DFT results

Q: What does MACE-MPA-0 (machine-learned potential) give for a titanium atom occupying a hafnium lattice site in Zr3HfSTe7 (P3m1, #156) (1 in 4) (remark: doubtful: it includes the strain energy of another functional's geometry)?
A: The substitutional energy is 0.40 eV.

Q: What does DFT-r2SCAN give for Al2Ga4P3As3 (P-4m2, #115)?
A: The lattice constant a is 3.937 angstrom and the lattice parameter c is 16.67 angstrom.